transition-state theory on RPBE//r²SCAN+rVV10 predicts that the etch step (*C)3CH + HF(g) → (*C)3CF + H2(g) (HF replacing H) on diamond(111) with one H on each top C atom (0.88 nm² cell) (remark: r2SCAN+rVV10 missed its lab check on barriers) has a log10(r/s⁻¹) for barrier crossing per vacant site from the gas at 1 Torr and 25 °C of -51.0, a log10(r/s⁻¹) for barrier crossing per vacant site from the gas at 1 Torr and 250 °C of -27.3 and a log10(r/s⁻¹) for barrier crossing per vacant site from the gas at 1 Torr and 600 °C of -14.5.
DFT (r2SCAN) gives a Ga atom (bonded to 5 O; 3.49 Å from the defect) at interstitial H (charge -1; as H on metal; nearest metals Zn at 1.6 Å, Zn at 2.2 Å, Zn at 2.4 Å, Zn at 2.8 Å and Ga at 2.8 Å) in a-Ga-Zn-O (cation ratio Ga:Zn = 1:1) (remark: such values missed their lab check; a learned potential made the glass; usually not the lowest form at this charge; includes a lasting rearrangement of the glass) a C_Q (e²qQ/h) of ⁷¹Ga of 14.2 MHz and an asymmetry ηQ of the quadrupole coupling tensor of 0.13.
DFT (PBEsol) predicts that a single Sn adatom on TiN(111), with a full layer of F in the places of the next N (unreacted with the surface) (remark: the same calculation in r2SCAN+rVV10 missed its lab check; rests on an intact structure that is metastable against reacting with the surface; the program warned about an electronic state; an idealized termination) has an atomic binding energy to the surface, referenced to the atom in vacuum (positive if bound) of 0.29 eV.
hybrid DFT (HSE06) predicts that substitutional Ga on the Si site near the a-SiO2/a-InGaZnO4 interface, model 2 (2.8 Å into the amorphous SiO2 from interface 1, at a site bonded to 4 O) (remark: one site in one model; a metastable level; this method missed its lab check) has a vertical charge transition level above the VBM of amorphous InGaZnO4 (charge 0 → -1) of 2.64 eV, a relaxation energy after the vertical transition from charge 0 to -1 of 1.99 eV and a ΔQ (0/-1) of 6.1 amu^½ Å.
r²SCAN ΔSCF on r²SCAN+rVV10 geometries predicts that an O atom (in C3H9O5Si; bonded to O and C) of the adsorbed product of the step O-SiMe(OMe)2* + O3 → O-Si(OMe)2(OOOMe)* (earlier: SiMe(OMe)3 binds at O-H and loses OMe as MeOH) on α-cristobalite SiO2(101) surface with 4.9 single silanol groups per nm² (coverage 0.61 per nm²) (remark: its lab check passed, but had no case like this; the product may have lower forms) has an initial-state contribution to the O 1s core-level shift relative to the substrate peak of 2.13 eV.
r²SCAN-D4/SMD//B3LYP-D4 predicts that rupture of the Si-B bond between SiH2(OH) and BH3 in the monoanionic boron-doped silicon cluster by the NH2O⁻ anion in water (3 further explicit waters, etchant at 1 mol/L, direct path with no adduct) (remark: this method missed its lab check; continuum solvation is poor at so high a charge) has a relative Gibbs energy of the pre-reactive complex (25 °C, separated reactants as zero) of 6.8 kJ/mol, a Gibbs energy at 25 °C of the hydrogen-transfer transition state TS1 with respect to the infinitely separated reactants of 100.1 kJ/mol, a relative Gibbs energy of the intermediate (bond unbroken, 25 °C, separated reactants = 0) of 58.5 kJ/mol, a G(TS2) − G(separated reactants), Si–O forming, Si–B breaking, 25 °C of 64.7 kJ/mol and a relative Gibbs energy of the post-reaction complex (25 °C, separated reactants as zero) of -91.1 kJ/mol.
r²SCAN on HSE06 geometries gives the complex formed by a tungsten dopant on an indium site and an indium vacancy defect (WIn–VIn) in InGaZnO4 (indium gallium zinc oxide) (No. 10) (Ga and Zn ordered in rows, charge -1, spin 1/2, on the In site with 6 O at a mean 2.19 Å and the In site with 6 O at a mean 2.19 Å, about C1 symmetry, nucleus: O with 1 W at 1.92 Å, 1 Ga at 1.96 Å and 1 In at 2.23 Å, 1.92 Å from the atom with the most spin) (remark: sensitive to the k-mesh; in a test radical the isotropic part was over 25% off the all-electron value) a ¹⁷O A_iso of -4.64 MHz and an anisotropic ¹⁷O hyperfine coupling constant b (A∥ = a + 2b) of -6.22 MHz.
DFT (r2SCAN) predicts that an O atom (bonded to 2 In and 1 Zn; 3.55 Å from the defect) at an O vacancy (charge 0; the missing O was bonded to 2 In and 2 Zn; nearest metals Zn at 1.7 Å, In at 1.8 Å, In at 2.1 Å, Zn at 2.3 Å and Zn at 3.0 Å) in a-In-Zn-O (cation ratio In:Zn = 1:1) (remark: such values missed their lab check; a learned potential made the glass) has a C_Q(¹⁷O) of 4.59 MHz and an asymmetry ηQ of the quadrupole coupling tensor of 0.70.
HSE06 on r²SCAN geometries gives an O atom (bonded to 3 Ga; to 4 Ga without the defect; 3.84 Å from the defect) at interstitial H (charge +1; as a hydroxyl; nearest metals Ga at 2.4 Å, Ga at 2.4 Å, Ga at 2.4 Å, Ga at 2.5 Å and Ga at 2.9 Å) in a-Ga-Zn-O (cation ratio Ga:Zn = 5:1) (remark: such values missed their lab check; a learned potential made the glass) a C_Q(¹⁷O) of 4.22 MHz.
hybrid DFT (HSE06) predicts that the complex formed by a carbon dopant on an oxygen site and an oxygen vacancy defect (CO–VO) in beta-gallium sesquioxide (charge -1, spin 1/2, on the O site with 3 Ga at a mean 1.91 Å and the O site with 4 Ga at a mean 2.01 Å, about Cs symmetry, nucleus: O with 3 Ga at 1.84 to 1.94 Å, 3.27 Å from the atom with the most spin, mean of 2 alike) (remark: this charge is never the stable one) has a p-orbital spin population in the atom's PAW sphere of 0.009 electrons.
RPBE//r²SCAN+rVV10 predicts that the reaction In(CH3)2* → InCH3* + CH3* (decomposition of an adsorbed fragment; the group's CH3 moves to a surface In atom that is bonded to its site, and its In atom bonds to a surface In atom that is bonded to its site) at two bonded surface atoms (In-CH3 and P-In(CH3)2) on otherwise bare InP(110) (1.47 nm² cell) (remark: not checked against measurements; the surface rearranged as it relaxed) has a ΔrE of 0.01 eV.
ωB97M-V/C-PCM//B3LYP-D4 gives the aqueous cleavage of the Ge-Si bond of Ge(SiH3)(OH)2-SiH3 (a cluster model of SiGe) by water (2 further explicit waters, in pure water, a second alternative to the lowest path found, direct path with no adduct) (remark: this method missed its lab check; ωB97M-V's barriers for Ge and SiGe are far above those from measured etch rates) a maximum Gibbs energy rise from the reactants or any minimum to a later transition state at 25 °C of 166.2 kJ/mol.